Relaxed structures from a DFT study of C on Si's site next to Te on Si's site in Si (Fd-3m)

They can include metastable forms and reference structures, such as a clean host or a free molecule. Learned potentials proposed many of the starting structures, and made any amorphous part.

A periodic cell (CSi254Te, charge +1, net moment 1 μB), relaxed in HSE06:
256
Lattice="-10.8781 10.8781 10.8781 10.8781 -10.8781 10.8781 10.8781 10.8781 -10.8781" pbc="T T T"
Si 10.879 10.873 -10.874
Si 9.516 9.515 -9.517
Si 8.159 10.875 -8.155
Si 6.798 9.517 -6.795
Si 12.228 9.514 -6.802
Si 6.799 14.954 -6.793
Si 8.154 8.154 -5.437
Si 13.59 8.157 -5.445
Si 5.453 10.879 -5.424
Si 10.878 10.876 -5.436
Si 6.794 6.791 -4.085
Si 12.232 6.798 -4.082
Si 4.082 9.52 -4.078
Si 9.515 9.519 -4.077
Si 6.82 12.235 -4.054
Si 4.079 14.959 -4.076
Si 13.588 5.408 -2.75
Si 2.718 5.439 -2.72
Si 8.153 5.436 -2.723
Si 5.44 8.156 -2.722
Si 10.869 8.157 -2.719
Si 2.722 10.882 -2.72
Si 8.193 10.879 -2.68
Si 5.443 13.599 -2.715
Si 4.079 1.359 -1.36
Si 20.393 1.354 -1.352
Si 1.365 4.082 -1.352
Si 6.794 4.074 -1.367
Si 12.232 4.076 -1.36
Si 17.687 4.059 -1.37
Si 15 6.738 -1.421
Si 4.081 6.798 -1.361
Si 9.51 6.799 -1.36
Si 1.364 9.523 -1.358
Si 6.8 9.518 -1.359
Si 4.08 12.241 -1.359
Si 13.53 8.015 -0.143
Si 5.439 0 0
Si 2.724 2.718 0.004
Si 8.154 2.721 -0.005
Si 13.59 2.714 -0.002
Si 19.038 2.71 0.007
Si 0.009 5.437 0.007
Si 5.44 5.436 -0.002
Si 10.869 5.44 -0.002
Si 16.325 5.403 -0.008
Si 2.721 8.158 -0.001
Si 8.154 8.159 0.001
Si 0.005 10.885 -0.002
Si 5.438 10.878 0
Si 2.718 13.612 -0.014
Si 9.516 -1.358 1.357
Si 1.366 1.353 1.36
Si 6.798 1.363 1.359
Si 12.228 1.356 1.355
Si 17.675 1.355 1.364
Si -1.341 4.06 1.358
Si 4.082 4.081 1.361
Si 9.515 4.081 1.36
Si 14.956 4.066 1.361
Si 1.364 6.8 1.364
Si 6.8 6.799 1.36
Si 12.223 6.799 1.38
Si -1.347 9.519 1.361
Si 4.08 9.516 1.358
Si 9.51 9.52 1.362
Si 1.362 12.247 1.355
Si 6.798 12.237 1.36
Si -1.362 14.96 1.36
Si 4.077 14.959 1.357
Si 1.356 17.677 1.359
Si 10.879 -2.716 2.715
Si 16.317 -2.72 2.72
Si 2.723 -0.004 2.721
Si 8.159 0.004 2.717
Si 13.601 0.002 2.715
Si 0.012 2.707 2.725
Si 5.453 2.734 2.721
Si 10.878 2.722 2.717
Si 16.319 2.714 2.727
Si -2.689 5.408 2.729
Si 2.722 5.438 2.724
Si 13.602 5.435 2.715
Si 8.193 5.478 2.721
Si 0.005 8.157 2.727
Si 5.438 8.158 2.72
Si 10.956 8.277 2.724
Si -2.716 10.873 2.715
Si 2.717 10.874 2.716
Si 8.156 10.885 2.727
Si -0.004 13.598 2.717
Si 5.435 13.596 2.715
Si 2.715 16.316 2.717
Si -0.015 19.023 2.721
Si 9.515 -4.071 4.074
Si 14.957 -4.079 4.078
Si 6.797 -1.355 4.075
Si 12.245 -1.36 4.072
Si -1.36 1.359 4.083
Si 4.083 1.369 4.076
Si 9.518 1.363 4.078
Si 14.961 1.356 4.088
Si 1.36 4.079 4.083
Si 6.82 4.104 4.077
Si 12.238 4.082 4.079
Si -1.357 6.798 4.085
Si 4.08 6.799 4.083
Si 14.937 6.799 4.094
Si 9.578 6.86 4.069
Si -4.08 9.538 4.094
Si 1.363 9.514 4.088
Si 6.798 9.518 4.078
Si -1.363 12.238 4.079
Si 4.079 12.231 4.072
Si 9.492 12.258 4.1
Si 1.356 14.957 4.078
Si 6.79 14.96 4.074
Si -1.385 17.655 4.077
Si 4.074 17.678 4.075
Si 8.16 -2.713 5.429
Si 13.602 -2.716 5.437
Si 5.441 0.007 5.433
Si 10.89 0.005 5.427
Si 2.722 2.72 5.442
Si 8.163 2.73 5.437
Si 13.6 2.723 5.439
Si -5.438 5.44 5.447
Si 5.443 5.443 5.441
Si 10.887 5.459 5.43
Si -2.721 8.157 5.448
Si 8.168 8.166 5.433
Si -0.004 10.876 5.439
Si 5.435 10.873 5.437
Si -2.74 13.588 5.43
Si 2.714 13.586 5.427
Si -0.012 16.312 5.437
Si 5.432 16.315 5.429
Si 10.865 -5.416 5.452
Si -2.715 2.717 5.45
Si 0.002 5.434 5.45
Si 2.718 8.144 5.454
Si 8.135 13.61 5.452
Si 12.248 6.86 6.739
Si -4.141 12.227 6.739
Si 9.515 -6.796 6.802
Si 6.809 -4.09 6.779
Si 12.243 -4.071 6.802
Si 4.078 -1.359 6.785
Si 9.537 -1.362 6.779
Si 1.36 1.359 6.802
Si 6.799 1.365 6.796
Si 12.239 1.363 6.799
Si -1.354 4.073 6.813
Si 4.079 4.082 6.801
Si 9.525 4.093 6.792
Si -4.08 6.799 6.807
Si 1.362 6.777 6.824
Si 6.806 6.803 6.794
Si -6.801 9.52 6.807
Si -1.362 9.519 6.802
Si 4.077 9.515 6.801
Si 9.52 9.522 6.797
Si 1.356 12.237 6.799
Si 6.79 12.232 6.802
Si 4.081 14.938 6.78
Si -1.374 14.951 6.792
Si 5.447 -2.728 8.122
Si 8.189 0.009 8.128
Si 13.596 5.478 8.124
Si 10.883 8.166 8.149
Si -2.759 10.879 8.124
Si -5.447 13.592 8.149
Si 10.865 -8.146 8.182
Si 8.158 -5.439 8.159
Si 10.887 -2.713 8.157
Si 2.724 -0.005 8.155
Si 0.009 2.71 8.179
Si 5.44 2.728 8.16
Si 10.88 2.73 8.154
Si -2.717 5.436 8.164
Si 2.718 5.404 8.198
Si 8.161 5.444 8.155
Si -5.44 8.159 8.163
Si -0.002 8.154 8.163
Si 5.441 8.157 8.156
Si 2.715 10.875 8.158
Si 8.158 10.879 8.158
Si -0.012 13.596 8.154
Si 5.432 13.588 8.157
Si 9.538 -4.09 9.508
Si 6.86 -1.403 9.457
Si 1.344 -1.34 9.519
Si 4.059 1.375 9.519
Si 9.521 1.365 9.518
Si -4.072 4.074 9.523
Si 6.798 4.087 9.519
Si 12.24 4.104 9.497
Si -6.799 6.799 9.517
Si -1.355 6.791 9.523
Si 4.079 6.797 9.519
Si 9.523 6.803 9.511
Si -9.518 9.519 9.518
Si -4.08 9.518 9.517
Si 1.356 9.517 9.519
Si 6.799 9.516 9.518
Si -1.385 12.235 9.497
Si 4.074 12.233 9.52
Si -1.3 1.349 9.58
Si 1.37 4.019 9.58
Si 5.582 0.067 10.735
Si 8.194 -2.728 10.87
Si -2.71 2.714 10.886
Si 8.157 2.728 10.877
Si -5.437 5.436 10.877
Si 0.005 5.429 10.886
Si 5.438 5.443 10.879
Si 10.876 5.443 10.873
Si -8.159 8.158 10.878
Si -2.717 8.156 10.877
Si 2.719 8.159 10.878
Si 8.161 8.157 10.876
Si -0.015 10.879 10.864
Si 5.44 10.876 10.877
Si 0.078 0.005 10.996
Si 2.714 2.641 10.996
Si 6.859 -4.14 12.194
Si -1.359 4.078 12.242
Si 4.077 4.087 12.24
Si -4.079 6.798 12.236
Si 1.36 6.799 12.238
Si 6.798 6.797 12.238
Si -6.797 9.516 12.237
Si 4.081 9.517 12.236
Te 4.052 -1.332 12.265
Si 6.798 1.375 12.258
Si 1.454 1.265 12.524
Si 5.32 2.641 13.602
Si -0.017 2.736 13.637
Si -2.72 5.439 13.599
Si 2.712 5.441 13.605
Si 8.119 5.404 13.599
Si -5.439 8.158 13.596
Si 5.582 -2.863 13.665
C 2.34 0.379 13.977
Si 1.454 -1.074 14.863
Si 3.793 1.265 14.863
Si 6.737 4.019 14.947
Si 1.339 4.106 14.978
Si 2.714 -2.601 16.239
Si 5.32 0.005 16.239
Si -0.017 0.039 16.333
Si 2.68 2.736 16.333
Si 5.431 5.429 16.312
Si 1.339 1.38 17.703
Si 4.075 4.077 17.675
Si 2.712 0.007 19.039

A periodic cell (CSi254Te), relaxed in HSE06:
256
Lattice="-10.8781 10.8781 10.8781 10.8781 -10.8781 10.8781 10.8781 10.8781 -10.8781" pbc="T T T"
Si 9.619 9.65 -9.535
Si 8.166 10.881 -8.161
Si 9.515 6.804 -6.798
Si 12.185 9.368 -6.648
Si 5.435 5.432 -5.431
Si 10.872 5.436 -5.437
Si 13.642 8.09 -5.371
Si 8.152 8.16 -5.44
Si 5.444 10.878 -5.441
Si 4.071 4.076 -4.067
Si 9.507 4.077 -4.073
Si 6.795 6.796 -4.077
Si 4.083 9.517 -4.078
Si 9.515 9.518 -4.085
Si 6.838 12.242 -4.123
Si 4.083 14.962 -4.081
Si 12.231 6.763 -4.044
Si 5.367 2.705 -2.651
Si 10.873 2.717 -2.717
Si 8.142 5.43 -2.711
Si 13.598 5.416 -2.696
Si 5.435 8.15 -2.713
Si 10.872 8.156 -2.717
Si 2.723 10.878 -2.721
Si 8.158 10.878 -2.726
Si 5.463 13.595 -2.746
Si 2.719 16.323 -2.72
Si 9.512 1.357 -1.358
Si 17.659 4.087 -1.368
Si 4.07 6.786 -1.357
Si 9.507 6.792 -1.357
Si 1.366 9.519 -1.357
Si 6.797 9.514 -1.364
Si 12.231 9.515 -1.355
Si 4.094 12.24 -1.375
Si 1.363 14.964 -1.358
Si 3.947 1.377 -1.259
Si 6.773 4.069 -1.349
Si 12.232 4.064 -1.345
Si 14.951 6.794 -1.348
Si 5.429 0.017 -0.011
Si 16.323 0.001 0.003
Si 8.15 2.717 0.003
Si 13.599 2.711 0.008
Si 5.367 5.37 0.015
Si 10.873 5.437 0.003
Si 16.31 5.44 0.006
Si 8.132 8.134 0.003
Si 2.718 8.153 0.003
Si 13.593 8.159 0.005
Si 0.008 10.876 0.008
Si 5.439 10.876 -0.004
Si 10.869 10.872 0.002
Si 2.725 13.595 -0.009
Si 0.002 16.326 0.002
Si 2.703 19.046 -0.011
Si 0.101 0.342 0.102
Si 2.376 2.618 0.102
C 0.931 1.787 0.932
Si 3.947 3.978 1.343
Si 14.96 -1.36 1.358
Si 6.795 1.353 1.367
Si 12.236 1.356 1.363
Si 17.685 1.367 1.352
Si 9.512 4.077 1.363
Si 14.956 4.076 1.366
Si 1.352 6.791 1.352
Si 6.754 6.759 1.355
Si 12.233 6.797 1.364
Si -1.357 9.519 1.366
Si 4.079 9.515 1.358
Si 9.503 9.503 1.358
Si 1.363 12.239 1.363
Si 6.8 12.234 1.356
Si -1.358 14.964 1.363
Si 4.082 14.953 1.354
Si 1.367 17.68 1.367
Si 0.101 2.618 2.377
Si 16.322 -2.718 2.72
Te 2.702 0.017 2.704
Si 8.17 0.001 2.719
Si 13.601 0.001 2.719
Si 5.429 2.731 2.703
Si 10.88 2.728 2.725
Si 16.323 2.717 2.719
Si 2.716 5.432 2.717
Si 8.152 5.44 2.72
Si 13.597 5.44 2.724
Si 0.002 8.153 2.719
Si 5.437 8.153 2.72
Si 10.874 8.158 2.722
Si -2.721 10.878 2.724
Si 2.718 10.875 2.718
Si 8.157 10.874 2.719
Si -0.009 13.595 2.725
Si 5.438 13.592 2.715
Si -2.72 16.323 2.719
Si 2.718 16.306 2.719
Si -0.011 19.046 2.703
Si -1.26 1.377 3.948
Si 1.343 3.978 3.947
Si 14.961 -4.08 4.081
Si 6.837 -1.371 4.091
Si 12.241 -1.356 4.075
Si 17.68 -1.354 4.074
Si 9.522 1.366 4.082
Si 14.96 1.361 4.079
Si -4.067 4.076 4.071
Si 6.793 4.082 4.08
Si 12.236 4.094 4.095
Si -1.357 6.786 4.071
Si 4.073 6.796 4.074
Si 9.514 6.8 4.083
Si -4.079 9.517 4.084
Si 1.358 9.516 4.079
Si 6.8 9.514 4.081
Si -1.375 12.24 4.095
Si 4.075 12.235 4.075
Si 9.521 12.231 4.078
Si 6.803 14.946 4.073
Si -4.081 14.961 4.083
Si 1.353 14.953 4.082
Si 4.09 17.639 4.091
Si 4.229 1.412 4.23
Si 13.6 -2.714 5.433
Si -0.011 0.016 5.43
Si 10.883 0.005 5.438
Si -2.652 2.705 5.367
Si 2.703 2.731 5.43
Si 8.161 2.726 5.441
Si 13.6 2.723 5.44
Si -5.431 5.432 5.435
Si 0.014 5.37 5.367
Si 5.438 5.446 5.438
Si -2.713 8.15 5.435
Si 2.719 8.153 5.437
Si 8.165 8.162 5.448
Si -5.442 10.878 5.444
Si -0.004 10.876 5.44
Si 5.433 10.875 5.433
Si 2.714 13.592 5.438
Si 8.157 13.592 5.433
Si 8.181 -2.732 5.451
Si 5.507 -0.045 5.507
Si 10.881 5.465 5.463
Si -2.746 13.595 5.463
Si 5.451 16.295 5.451
Si 6.801 -4.082 6.801
Si 12.238 -4.07 6.79
Si 4.09 -1.371 6.837
Si 9.53 -1.354 6.803
Si 1.367 1.353 6.796
Si 6.834 1.367 6.835
Si 12.241 1.364 6.801
Si -1.35 4.069 6.773
Si 4.08 4.082 6.793
Si 9.52 4.09 6.805
Si -4.077 6.796 6.796
Si 1.355 6.759 6.755
Si 6.801 6.802 6.801
Si 12.233 6.843 6.838
Si -1.364 9.514 6.797
Si 4.08 9.514 6.8
Si 9.521 9.527 6.812
Si -4.124 12.242 6.838
Si 1.355 12.234 6.801
Si 6.789 12.237 6.789
Si 4.073 14.946 6.803
Si 10.857 -8.138 8.145
Si 13.588 -5.429 8.149
Si -2.711 5.43 8.142
Si 0.002 8.135 8.132
Si 8.148 10.888 8.149
Si 8.157 -5.438 8.158
Si 5.451 -2.732 8.181
Si 10.884 -2.713 8.157
Si 2.719 0.001 8.17
Si 8.182 -0.001 8.182
Si 0.002 2.717 8.15
Si 5.441 2.726 8.161
Si 10.881 2.724 8.161
Si 2.719 5.44 8.153
Si 8.167 5.455 8.167
Si -5.441 8.16 8.152
Si 5.447 8.163 8.165
Si 10.892 8.231 8.227
Si -8.162 10.881 8.166
Si -2.726 10.878 8.158
Si 2.719 10.874 8.157
Si 5.432 13.592 8.157
Si 9.498 -9.496 9.498
Si 12.216 -6.778 9.498
Si 9.51 -4.061 9.51
Si 6.803 -1.354 9.53
Si -1.358 1.357 9.512
Si 4.082 1.366 9.523
Si 9.533 1.365 9.533
Si -4.073 4.077 9.507
Si 1.362 4.077 9.512
Si 6.805 4.09 9.521
Si -6.799 6.804 9.516
Si -1.358 6.792 9.507
Si 4.083 6.8 9.514
Si 9.528 6.825 9.529
Si -4.085 9.518 9.516
Si 1.358 9.503 9.503
Si 6.811 9.527 9.521
Si 4.078 12.231 9.521
Si -9.536 9.65 9.619
Si 8.144 -8.138 10.858
Si 10.857 -5.425 10.857
Si 8.157 -2.713 10.884
Si 5.438 0.005 10.883
Si -2.717 2.717 10.873
Si 2.725 2.728 10.881
Si 8.161 2.724 10.881
Si -5.437 5.436 10.872
Si 0.002 5.437 10.873
Si 5.463 5.465 10.881
Si -2.717 8.156 10.872
Si 2.722 8.158 10.875
Si 8.227 8.23 10.893
Si 0.002 10.872 10.87
Si 9.498 -6.778 12.216
Si 6.789 -4.07 12.239
Si 4.075 -1.356 12.241
Si 1.363 1.356 12.236
Si 6.8 1.364 12.242
Si -1.345 4.064 12.233
Si 4.094 4.094 12.236
Si -4.044 6.763 12.231
Si 1.363 6.797 12.234
Si 6.838 6.843 12.233
Si -6.649 9.368 12.186
Si -1.356 9.515 12.232
Si 8.148 -5.429 13.588
Si 5.433 -2.714 13.601
Si 2.718 0.001 13.601
Si 0.008 2.711 13.599
Si 5.439 2.723 13.6
Si -2.697 5.416 13.599
Si 2.723 5.44 13.597
Si -5.371 8.09 13.643
Si 0.005 8.159 13.593
Si 4.08 -4.08 14.962
Si 1.358 -1.36 14.96
Si 4.079 1.361 14.96
Si 1.366 4.076 14.957
Si -1.348 6.794 14.951
Si 2.72 -2.717 16.323
Si 0.002 0.001 16.323
Si 2.718 2.717 16.323
Si 0.006 5.44 16.311
Si 4.073 -1.354 17.68
Si 1.352 1.367 17.685
Si -1.368 4.087 17.659

A periodic cell (CSi254Te, charge +1, net moment 1 μB), relaxed in DD-r2SCAN (8.5% exact exchange):
256
Lattice="-10.8755 10.8755 10.8755 10.8755 -10.8755 10.8755 10.8755 10.8755 -10.8755" pbc="T T T"
Si 10.876 10.872 -10.871
Si 9.513 9.514 -9.514
Si 8.156 10.873 -8.152
Si 14.948 6.799 -6.801
Si 6.796 9.516 -6.793
Si 12.225 9.512 -6.799
Si 6.797 14.951 -6.791
Si 8.151 8.153 -5.435
Si 13.586 8.155 -5.442
Si 5.45 10.878 -5.422
Si 10.874 10.874 -5.434
Si 6.792 6.79 -4.083
Si 12.228 6.797 -4.081
Si 4.08 9.518 -4.076
Si 9.512 9.517 -4.076
Si 6.817 12.233 -4.053
Si 4.077 14.956 -4.074
Si 2.716 5.439 -2.718
Si 8.15 5.435 -2.721
Si 13.584 5.407 -2.75
Si 5.438 8.155 -2.72
Si 10.865 8.155 -2.718
Si 2.721 10.88 -2.719
Si 8.19 10.877 -2.679
Si 5.441 13.597 -2.714
Si 4.077 1.359 -1.358
Si 14.948 1.355 -1.357
Si 20.387 1.354 -1.35
Si 1.364 4.082 -1.35
Si 6.792 4.074 -1.366
Si 12.228 4.075 -1.359
Si 17.682 4.059 -1.369
Si 14.995 6.736 -1.42
Si 4.079 6.797 -1.359
Si 9.506 6.798 -1.358
Si 1.363 9.521 -1.357
Si 6.797 9.517 -1.358
Si 4.078 12.239 -1.358
Si 13.524 8.011 -0.145
Si 5.437 0.001 0.001
Si 16.313 -0.001 0
Si 2.722 2.718 0.005
Si 8.151 2.721 -0.004
Si 13.586 2.714 -0.001
Si 19.032 2.71 0.008
Si 0.008 5.437 0.008
Si 5.438 5.436 -0.001
Si 10.865 5.439 -0.001
Si 16.32 5.403 -0.007
Si 2.719 8.157 0
Si 8.151 8.158 0.002
Si 0.004 10.883 -0.001
Si 5.436 10.877 0
Si 2.716 13.609 -0.013
Si 4.079 -1.361 1.359
Si 9.513 -1.357 1.357
Si 14.954 -1.36 1.359
Si 1.365 1.353 1.361
Si 6.796 1.363 1.359
Si 12.225 1.357 1.356
Si 17.67 1.355 1.365
Si -1.341 4.059 1.359
Si 4.08 4.081 1.362
Si 9.512 4.081 1.361
Si 14.952 4.066 1.361
Si 1.363 6.799 1.365
Si 6.797 6.799 1.36
Si 12.219 6.797 1.379
Si -1.348 9.518 1.361
Si 4.078 9.515 1.359
Si 9.507 9.519 1.363
Si 1.361 12.244 1.356
Si 6.796 12.235 1.361
Si -1.362 14.958 1.361
Si 4.075 14.956 1.357
Si 1.355 17.674 1.359
Si 5.437 -2.719 2.718
Si 10.876 -2.714 2.715
Si 16.312 -2.718 2.72
Si 2.722 -0.004 2.721
Si 8.156 0.005 2.717
Si 13.597 0.002 2.716
Si 0.011 2.707 2.725
Si 5.45 2.734 2.721
Si 10.874 2.723 2.717
Si 16.314 2.714 2.727
Si -2.689 5.407 2.729
Si 2.721 5.438 2.724
Si 13.598 5.435 2.715
Si 8.19 5.477 2.721
Si 0.004 8.155 2.727
Si 5.436 8.157 2.72
Si 10.952 8.275 2.724
Si -2.717 10.871 2.715
Si 2.716 10.872 2.716
Si 8.153 10.883 2.727
Si -0.005 13.595 2.717
Si 5.432 13.594 2.715
Si 2.713 16.313 2.717
Si -0.016 19.019 2.721
Si 9.512 -4.069 4.073
Si 14.952 -4.078 4.078
Si 6.795 -1.354 4.074
Si 12.241 -1.358 4.072
Si -1.36 1.359 4.083
Si 4.081 1.369 4.076
Si 9.515 1.364 4.078
Si 14.957 1.357 4.088
Si 1.359 4.079 4.083
Si 6.817 4.103 4.077
Si 12.234 4.082 4.079
Si -1.357 6.797 4.085
Si 4.078 6.798 4.083
Si 14.934 6.797 4.094
Si 9.574 6.859 4.069
Si -4.079 9.536 4.094
Si 1.361 9.512 4.088
Si 6.796 9.517 4.078
Si -1.364 12.235 4.079
Si 4.077 12.228 4.072
Si 9.487 12.257 4.1
Si 1.354 14.954 4.078
Si 6.788 14.957 4.073
Si -1.385 17.652 4.077
Si 8.157 -2.711 5.429
Si 13.598 -2.714 5.437
Si 5.438 0.008 5.433
Si 10.886 0.006 5.426
Si -2.715 2.717 5.45
Si 2.72 2.719 5.442
Si 8.161 2.731 5.436
Si 13.596 2.723 5.439
Si -5.437 5.439 5.447
Si 0.001 5.433 5.45
Si 5.441 5.442 5.44
Si 10.884 5.459 5.429
Si -2.721 8.155 5.447
Si 8.165 8.165 5.433
Si -0.005 10.874 5.439
Si 5.432 10.872 5.437
Si -2.741 13.586 5.429
Si 2.712 13.583 5.426
Si -0.013 16.309 5.436
Si 5.429 16.312 5.429
Si 10.861 -5.413 5.452
Si 2.716 8.144 5.453
Si 8.132 13.608 5.452
Si 12.244 6.859 6.739
Si -4.141 12.225 6.739
Si 9.511 -6.793 6.801
Si 14.949 -6.797 6.797
Si 6.806 -4.088 6.778
Si 12.239 -4.069 6.801
Si 4.076 -1.358 6.785
Si 9.535 -1.361 6.778
Si 1.358 1.36 6.801
Si 6.797 1.366 6.795
Si 12.235 1.364 6.798
Si -1.354 4.072 6.812
Si 4.077 4.082 6.8
Si 9.521 4.093 6.791
Si -4.08 6.798 6.806
Si 1.36 6.776 6.823
Si 6.803 6.802 6.793
Si -6.801 9.519 6.806
Si -1.362 9.517 6.801
Si 4.075 9.514 6.8
Si 9.515 9.521 6.797
Si 1.354 12.234 6.798
Si 6.788 12.23 6.801
Si -1.375 14.948 6.791
Si 4.079 14.935 6.778
Si 5.445 -2.726 8.122
Si 8.187 0.01 8.126
Si 13.592 5.477 8.123
Si 10.88 8.165 8.148
Si -2.759 10.877 8.123
Si -5.447 13.589 8.148
Si 10.861 -8.143 8.181
Si 8.155 -5.437 8.158
Si 10.884 -2.711 8.156
Si 2.723 -0.004 8.154
Si 0.008 2.71 8.178
Si 5.438 2.728 8.158
Si 10.876 2.731 8.152
Si -2.717 5.435 8.163
Si 2.717 5.404 8.196
Si 8.159 5.443 8.154
Si -5.44 8.158 8.161
Si -0.003 8.153 8.162
Si 5.439 8.156 8.155
Si 2.713 10.873 8.157
Si 8.155 10.878 8.158
Si -0.013 13.593 8.152
Si 5.429 13.585 8.156
Si 9.535 -4.088 9.507
Si 6.858 -1.401 9.455
Si 1.343 -1.34 9.517
Si 4.058 1.375 9.517
Si 9.518 1.366 9.516
Si -4.072 4.074 9.521
Si 6.796 4.087 9.517
Si 12.236 4.103 9.496
Si -6.798 6.799 9.516
Si -1.355 6.791 9.521
Si 4.077 6.797 9.518
Si 9.52 6.802 9.51
Si -9.517 9.517 9.517
Si -4.08 9.517 9.516
Si 1.355 9.516 9.517
Si 6.796 9.515 9.516
Si -1.385 12.233 9.496
Si -1.301 1.35 9.578
Si 1.368 4.019 9.578
Si 5.582 0.069 10.731
Si 8.191 -2.726 10.868
Si -2.71 2.714 10.884
Si 8.155 2.728 10.874
Si -5.437 5.436 10.875
Si 0.004 5.428 10.884
Si 5.435 5.442 10.877
Si 10.873 5.442 10.872
Si -8.158 8.157 10.877
Si -2.718 8.155 10.875
Si 2.717 8.157 10.876
Si 8.158 8.156 10.874
Si -0.016 10.878 10.863
Si 0.076 0.005 10.994
Si 2.713 2.642 10.994
Si 6.858 -4.14 12.193
Si -1.36 4.078 12.24
Si 4.075 4.087 12.238
Si -4.079 6.797 12.234
Si 1.359 6.798 12.236
Si 6.795 6.797 12.236
Te 4.054 -1.336 12.259
Si 6.796 1.375 12.255
Si 1.45 1.268 12.522
Si 5.319 2.642 13.6
Si -0.019 2.737 13.635
Si -2.721 5.439 13.597
Si 2.71 5.441 13.603
Si 8.117 5.404 13.596
Si 5.582 -2.864 13.664
C 2.332 0.386 13.981
Si 1.45 -1.073 14.863
Si 3.791 1.268 14.863
Si 6.735 4.019 14.944
Si 1.337 4.106 14.976
Si 2.713 -2.601 16.236
Si 5.319 0.005 16.236
Si -0.019 0.041 16.332
Si 2.678 2.737 16.332
Si 5.429 5.428 16.309
Si 1.337 1.381 17.701
Si 2.71 0.008 19.035
